Calculated properties

## Cu2CdSnSe2S2 (C2), Sb on Sn's site
r2SCAN with HSE06 band edges results
zero-phonon transition energy for hole capture by the q = 0 defect: 0.64 eV
lattice relaxation energy for hole capture by the 0 charge state: 0.16 eV
mean phonon energy of the q → q + 1 hole-capture transition with q = 0: 21 meV
S (Huang–Rhys, lower bound) for h⁺ capture at q = 0: 7.5
classical activation energy for non-radiative capture of a hole by the defect with charge 0: 0.37 eV
emission peak energy for radiative hole capture in charge state 0: 0.48 eV

## hexagonal Hf₂N₂Se (No. 194), Vac_N center
r2SCAN with HSE06 band edges results
remark: further charges may be stable
zero-phonon line for electron capture in charge state +2: 1.07 eV
lattice relaxation energy for electron capture by the +2 charge state: 0.39 eV
average vibrational quantum for electron capture by a centre of charge +2: 37 meV
Huang–Rhys factor S (lower bound, electron capture, q = +2): 10.6
classical NMP barrier (e⁻ capture, initial charge state +2): 0.30 eV
emission peak energy for radiative electron capture in charge state +2: 0.68 eV